r2SCAN gives PbMg$_{2}$SeTe$_{2}$ (Imm2) a conduction-band effective mass of 0.57 m₀.